Simulation summary

* InCu2SeS2 in Cc, No. 9, Te replacing Se (Te_Se), 1 in 6: DFT (r2SCAN) lattice constant a 6.812 Å, lattice constant b 11.72 Å, lattice constant c 6.774 Å, mean distance from the doped site to its 4 nearest neighbours 2.595 Å, change in volume per atom 1.244 %
* Al2FeLiO6(010) in C2/m, No. 12, 4.2 Å film: DFT (r2SCAN) (remark: not the ground state) ionization potential 6.33 eV
* NiPtY in P-62m, No. 189: DFT (PBEsol) volume 17.0 Å³ per atom
* Ni11HfP in C2/m, No. 12: DFT (r2SCAN) density of states within about 0.4 eV of the Fermi level 1.323 states/eV per atom
* SnIn4Ni15 in P4/mmm, No. 123: PBEsol+DMFT largest lasting moment of a d shell in the paramagnet 0.196 μB, largest instantaneous moment of a d shell 0.999 μB
* HfY2MgO6 in R3, No. 146, Se replacing O (Se_O) (site 1 of 2), 1 in 24: MACE-MPA-0 (machine-learned potential) substitution energy 5.33 eV
* GaRu2Sc2Hf in I4/mmm, No. 139: DFT (PBEsol) formation energy -0.64 eV per atom
* Ni3RuCu3Mo in Pmm2, No. 25: DFT (r2SCAN) formation energy 0.23 eV per atom
* TeSO4 in Ima2, (010) surface, 12.3 Å film: hybrid DFT (HSE06) calculated band gap 4.18 eV
* SnHfSSe3, neutral vacancy on the Se sublattice (V_Se) (site 3 of 3) in a sheet, 24-atom cell, from the pure elements: MS1 (remark: doubtful: it includes the strain energy of another functional's geometry) formation energy 0.98 eV
* Co3Si2(10-10) in P-3m1, No. 164, 9.7 Å film: HISS calculated band gap 0.00 eV
* RuFeHfSr3O9 in P3m1, No. 156: DFT (PBEsol) (remark: doubtful: the cell and its end members may not have kept one structure) energy of mixing from Sr3HfFe2O9 and Sr3HfRu2O9 in the P-3m1 structure 0.268 meV/atom